Calculated properties

With scalar-relativistic PBE0, we obtain for the Ag–Sn pair (neutral atoms, isolated) (spin treatment: unrestricted, state: lowest found) (remark: unlike r2SCAN's) a net number of unpaired spins at a separation of 0.5 Å of 3.

Calculations on the Be–Sr pair (neutral atoms, isolated) (spin treatment: unrestricted, state: lowest found) with scalar-relativistic r2SCAN (remark: spin-contaminated, so the true ground state's may differ) yield a net number of unpaired spins at a separation of 1.4 Å of 2, a net number of unpaired spins at a separation of 1.5 Å of 2, a net number of unpaired spins at a separation of 1.6 Å of 2, a net number of unpaired spins at a separation of 1.8 Å of 2, a net number of unpaired spins at a separation of 2.8 Å of 0.00 and a net number of unpaired spins at a separation of 3 Å of 0.00.

With scalar-relativistic MP2, we obtain for an isolated pair of neutral Ca and Te atoms (lowest electronic state found, spin-unrestricted) (remark: unlike r2SCAN's) a net number of unpaired spins at a separation of 0.35 Å of 0.00, a net number of unpaired spins at a separation of 1.3 Å of 0.00 and a net number of unpaired spins at a separation of 1.4 Å of 0.00.

Calculations on an isolated pair of neutral Ne and Hg atoms (lowest electronic state found, spin-unrestricted) with scalar-relativistic r2SCAN yield a net number of unpaired spins at a separation of 2 Å of 0.00, a net number of unpaired spins at a separation of 2.2 Å of 0.00, a net number of unpaired spins at a separation of 2.4 Å of 0.00, a net number of unpaired spins at a separation of 2.6 Å of 0.00, a net number of unpaired spins at a separation of 2.8 Å of 0.00 and a net number of unpaired spins at a separation of 3 Å of 0.00.

With scalar-relativistic CCSD(T), we obtain for the B–V pair (neutral atoms, isolated) (spin treatment: unrestricted, state: lowest found) (remark: unlike r2SCAN's) a net number of unpaired spins at a separation of 0.125 Å of 2, a net number of unpaired spins at a separation of 0.15 Å of 2, a net number of unpaired spins at a separation of 0.2 Å of 2, a net number of unpaired spins at a separation of 0.25 Å of 2, a net number of unpaired spins at a separation of 0.3 Å of 2 and a net number of unpaired spins at a separation of 0.35 Å of 2.

With scalar-relativistic r2SCAN, we obtain for the Mg–Si pair (neutral atoms, isolated) (spin treatment: unrestricted, state: lowest found) a net number of unpaired spins at a separation of 2 Å of 2.

Calculations on the In–Re pair (neutral atoms, isolated) (spin treatment: unrestricted, state: lowest found) with scalar-relativistic LDA (remark: unlike r2SCAN's) yield a net number of unpaired spins at a separation of 0.9 Å of 0.00 and a net number of unpaired spins at a separation of 1.2 Å of 0.00.

With scalar-relativistic r2SCAN, we obtain for an isolated pair of neutral K and As atoms (lowest electronic state found, spin-unrestricted) a net number of unpaired spins at a separation of 1.1 Å of 0.00, a net number of unpaired spins at a separation of 1.2 Å of 0.00, a net number of unpaired spins at a separation of 1.3 Å of 0.00, a net number of unpaired spins at a separation of 1.4 Å of 0.00, a net number of unpaired spins at a separation of 1.5 Å of 0.00 and a net number of unpaired spins at a separation of 1.6 Å of 0.00.

Calculations on an isolated pair of neutral Ne and Ni atoms (lowest electronic state found, spin-unrestricted) with scalar-relativistic r2SCAN yield a net number of unpaired spins at a separation of 1.8 Å of 2, a net number of unpaired spins at a separation of 2 Å of 2, a net number of unpaired spins at a separation of 2.2 Å of 2, a net number of unpaired spins at a separation of 2.4 Å of 2 and a net number of unpaired spins at a separation of 2.6 Å of 2.

Calculations on an isolated pair of neutral Rh and Cs atoms (lowest electronic state found, spin-unrestricted) with scalar-relativistic LDA (remark: unlike r2SCAN's) yield a net number of unpaired spins at a separation of 0.7 Å of 2.

Calculations on an isolated pair of neutral Co and Bi atoms (lowest electronic state found, spin-unrestricted) with scalar-relativistic r2SCAN (remark: spin-contaminated, so the true ground state's may differ) yield a net number of unpaired spins at a separation of 1.8 Å of 2 and a net number of unpaired spins at a separation of 2 Å of 2.

With scalar-relativistic r2SCAN, we obtain for the O–Ta pair (neutral atoms, isolated) (spin treatment: unrestricted, state: lowest found) a net number of unpaired spins at a separation of 0.5 Å of 1, a net number of unpaired spins at a separation of 0.6 Å of 1, a net number of unpaired spins at a separation of 0.7 Å of 1, a net number of unpaired spins at a separation of 0.9 Å of 3 and a net number of unpaired spins at a separation of 1 Å of 3.

Calculations on the Ca–Kr pair (neutral atoms, isolated) (spin treatment: unrestricted, state: lowest found) with scalar-relativistic r2SCAN yield a net number of unpaired spins at a separation of 1.2 Å of 2, a net number of unpaired spins at a separation of 1.3 Å of 0.00, a net number of unpaired spins at a separation of 1.4 Å of 0.00, a net number of unpaired spins at a separation of 1.5 Å of 0.00, a net number of unpaired spins at a separation of 1.6 Å of 0.00 and a net number of unpaired spins at a separation of 1.8 Å of 0.00.

With scalar-relativistic r2SCAN, we obtain for the Ne–Sr pair (neutral atoms, isolated) (spin treatment: unrestricted, state: lowest found) a net number of unpaired spins at a separation of 0.2 Å of 2, a net number of unpaired spins at a separation of 0.25 Å of 2, a net number of unpaired spins at a separation of 0.7 Å of 2, a net number of unpaired spins at a separation of 0.8 Å of 2, a net number of unpaired spins at a separation of 0.9 Å of 0.00 and a net number of unpaired spins at a separation of 1 Å of 0.00.

With scalar-relativistic r2SCAN, we obtain for the As–Sr pair (neutral atoms, isolated) (spin treatment: unrestricted, state: lowest found) (remark: spin-contaminated, so the true ground state's may differ) a net number of unpaired spins at a separation of 0.4 Å of 1.

Calculations on the O–Lu pair (neutral atoms, isolated) (spin treatment: unrestricted, state: lowest found) with scalar-relativistic MP2 (remark: unlike r2SCAN's) yield a net number of unpaired spins at a separation of 0.4 Å of 1 and a net number of unpaired spins at a separation of 0.6 Å of 1.

Calculations on the Mo–Cd pair (neutral atoms, isolated) (spin treatment: unrestricted, state: lowest found) with scalar-relativistic r2SCAN yield a net number of unpaired spins at a separation of 2.4 Å of 6, a net number of unpaired spins at a separation of 2.6 Å of 6 and a net number of unpaired spins at a separation of 2.8 Å of 6.

With scalar-relativistic MP2, we obtain for an isolated pair of neutral Ge and Os atoms (lowest electronic state found, spin-unrestricted) (remark: unlike r2SCAN's) a net number of unpaired spins at a separation of 1.8 Å of 0.00 and a net number of unpaired spins at a separation of 2 Å of 0.00.

With scalar-relativistic r2SCAN, we obtain for the Ne–Nb pair (neutral atoms, isolated) (spin treatment: unrestricted, state: lowest found) a net number of unpaired spins at a separation of 1.1 Å of 1, a net number of unpaired spins at a separation of 1.2 Å of 1, a net number of unpaired spins at a separation of 1.3 Å of 3, a net number of unpaired spins at a separation of 1.4 Å of 5, a net number of unpaired spins at a separation of 1.5 Å of 5 and a net number of unpaired spins at a separation of 1.6 Å of 5.

Calculations on the Fe–In pair (neutral atoms, isolated) (spin treatment: unrestricted, state: lowest found) with scalar-relativistic Hartree-Fock (remark: unlike r2SCAN's) yield a net number of unpaired spins at a separation of 0.9 Å of 5, a net number of unpaired spins at a separation of 1.2 Å of 5, a net number of unpaired spins at a separation of 1.3 Å of 7, a net number of unpaired spins at a separation of 1.4 Å of 3, a net number of unpaired spins at a separation of 1.6 Å of 7 and a net number of unpaired spins at a separation of 1.8 Å of 7.

With scalar-relativistic MP2, we obtain for the Br–Nb pair (neutral atoms, isolated) (spin treatment: unrestricted, state: lowest found) (remark: unlike r2SCAN's) a net number of unpaired spins at a separation of 1.3 Å of 2, a net number of unpaired spins at a separation of 1.4 Å of 2, a net number of unpaired spins at a separation of 1.5 Å of 2 and a net number of unpaired spins at a separation of 1.6 Å of 2.

Calculations on the Be–Sb pair (neutral atoms, isolated) (spin treatment: unrestricted, state: lowest found) with scalar-relativistic r2SCAN yield a net number of unpaired spins at a separation of 0.125 Å of 1, a net number of unpaired spins at a separation of 0.15 Å of 1, a net number of unpaired spins at a separation of 0.2 Å of 1, a net number of unpaired spins at a separation of 0.25 Å of 1, a net number of unpaired spins at a separation of 0.3 Å of 1 and a net number of unpaired spins at a separation of 0.35 Å of 1.

With scalar-relativistic ωB97M-V, we obtain for the N–Sc pair (neutral atoms, isolated) (spin treatment: unrestricted, state: lowest found) (remark: the basis may hold a barely bound electron too tightly; unlike r2SCAN's) a net number of unpaired spins at a separation of 0.5 Å of 2.

Calculations on an isolated pair of neutral Mg and Pb atoms (lowest electronic state found, spin-unrestricted) with scalar-relativistic r2SCAN (remark: spin-contaminated, so the true ground state's may differ) yield a net number of unpaired spins at a separation of 0.8 Å of 0.00 and a net number of unpaired spins at a separation of 0.9 Å of 0.00.